DFT results

am-InGaZnO4, O atom (bonded to 3 In; 2.67 Å from the defect) at an O vacancy holding one H (charge -1; as H on metal; the missing O was bonded to 3 In and 1 Ga; nearest metals In at 2.1 Å, In at 2.3 Å, Ga at 2.4 Å, In at 2.6 Å and Ga at 3.7 Å) by LAK on r²SCAN geometries (remark: such values missed their lab check; a learned potential made the glass; metals trap two of the electrons, and in HSE06 such forms are almost never as stable as charge +1) → ¹⁷O quadrupole coupling constant (C_Q) 5.63 MHz
amorphous 10:1:1 indium-gallium-zinc oxide, O atom (bonded to 3 In and 1 Zn at 1.91 to 2.22 Å), melt-quench model no. 3, without defects by LAK on r²SCAN geometries (remark: such values missed their lab check; a learned potential made the glass) → ¹⁷O quadrupole coupling constant (C_Q) 1.68 MHz
non-crystalline In-Ga oxide of metal composition In:Ga = 1:1, O atom (bonded to 2 In and 2 Ga; 3.76 Å from the defect) at interstitial H (charge -1; as H on metal; nearest metals Ga at 1.6 Å, Ga at 2.5 Å, Ga at 2.5 Å, In at 2.9 Å and Ga at 3.2 Å) by HSE06 on r²SCAN geometries (remark: such values missed their lab check; a learned potential made the glass; usually not the lowest form at this charge) → ¹⁷O quadrupole coupling constant (C_Q) -1.95 MHz
amorphous In-Ga-Zn oxide (In:Ga:Zn = 2:2:1), O atom (bonded to 4 In at 2.07 to 2.47 Å), defect-free, quenched sample 1 by LAK on r²SCAN geometries (remark: such values missed their lab check; a learned potential made the glass; the sign means little, as η is near 1) → ¹⁷O quadrupole coupling constant (C_Q) 3.41 MHz
amorphous 2:1:1 indium-gallium-zinc oxide, O atom (bonded to 1 In and 2 Ga at 1.84 to 2.31 Å), melt-quench model no. 5, without defects by r2SCAN (remark: such values missed their lab check; a learned potential made the glass) → ¹⁷O quadrupole coupling constant (C_Q) 4.32 MHz, asymmetry parameter of the nuclear quadrupole interaction 0.19
amorphous 1:1:4 indium-gallium-zinc oxide, O atom (bonded to 2 In and 1 Zn; 2.79 Å from the defect) at interstitial H (charge -1; as a hydroxyl; nearest metals Zn at 2.5 Å, Zn at 2.6 Å, In at 2.7 Å, In at 2.8 Å and Zn at 2.9 Å) by HSE06 on r²SCAN geometries (remark: such values missed their lab check; a learned potential made the glass; it may ionize in a larger cell; metals trap two of the electrons, and in HSE06 such forms are almost never as stable as charge +1) → ¹⁷O quadrupole coupling constant (C_Q) 3.88 MHz
amorphous 1:1:2 indium-gallium-zinc oxide, O atom (bonded to 1 Ga and 3 Zn; 3.46 Å from the defect) at interstitial H (charge -1; as a hydroxyl; nearest metals In at 2.5 Å, In at 2.6 Å, Zn at 2.6 Å, Zn at 2.8 Å and In at 2.9 Å) by LAK on r²SCAN geometries (remark: such values missed their lab check; a learned potential made the glass; metals trap two of the electrons, and in HSE06 such forms are almost never as stable as charge +1) → ¹⁷O quadrupole coupling constant (C_Q) -2.17 MHz
amorphous 5:1:3 indium-gallium-zinc oxide, O atom (bonded to 2 In and 2 Zn; 2.83 Å from the defect) at an O vacancy holding two H (charge +2; as one H on metal and a hydroxyl; the missing O was bonded to 3 In and 1 Zn; nearest metals In at 2.0 Å, In at 2.5 Å, In at 2.6 Å, Zn at 2.6 Å and In at 3.6 Å) by r2SCAN (remark: such values missed their lab check; a learned potential made the glass) → ¹⁷O quadrupole coupling constant (C_Q) 2.54 MHz, asymmetry parameter of the nuclear quadrupole interaction 0.15
amorphous In-Ga-Zn oxide (In:Ga:Zn = 1:3:2), O atom (bonded to 1 In, 1 Ga and 1 Zn; 3.29 Å from the defect) at an O vacancy holding one H (charge -1; as H on metal; the missing O was bonded to 2 In and 1 Ga; nearest metals In at 1.4 Å, In at 1.8 Å, Ga at 2.3 Å, Zn at 3.4 Å and Zn at 3.4 Å) by LAK on r²SCAN geometries (remark: such values missed their lab check; a learned potential made the glass; metals trap two of the electrons, and in HSE06 such forms are almost never as stable as charge +1) → ¹⁷O quadrupole coupling constant (C_Q) 4.11 MHz
amorphous 1:4:1 indium-gallium-zinc oxide, O atom (bonded to 3 Ga at 1.82 to 2.11 Å), melt-quench model no. 2, without defects by HSE06 on r²SCAN geometries (remark: such values missed their lab check; a learned potential made the glass) → ¹⁷O quadrupole coupling constant (C_Q) 6.18 MHz
non-crystalline In-Ga oxide of metal composition In:Ga = 3:1, O atom (bonded to 3 In and 1 Ga at 2.09 to 2.38 Å), melt-quench model no. 4, without defects by LAK on r²SCAN geometries (remark: such values missed their lab check; a learned potential made the glass; the sign means little, as η is near 1) → ¹⁷O quadrupole coupling constant (C_Q) 2.37 MHz
amorphous 5:1:6 indium-gallium-zinc oxide, O atom (bonded to 1 In, 1 Ga and 1 Zn at 1.84 to 2.15 Å), melt-quench model no. 1, without defects by LAK on r²SCAN geometries (remark: such values missed their lab check; a learned potential made the glass) → ¹⁷O quadrupole coupling constant (C_Q) 4.89 MHz
amorphous In-Zn oxide (In:Zn = 1:5), O atom (bonded to 4 Zn; 3.60 Å from the defect) at an O vacancy holding two H (charge +2; as one H on metal and a hydroxyl; the missing O was bonded to 1 In and 3 Zn; nearest metals Zn at 1.9 Å, Zn at 2.2 Å, In at 2.3 Å, Zn at 2.8 Å and Zn at 3.1 Å) by r2SCAN (remark: such values missed their lab check; a learned potential made the glass) → ¹⁷O quadrupole coupling constant (C_Q) 3.31 MHz, asymmetry parameter of the nuclear quadrupole interaction 0.38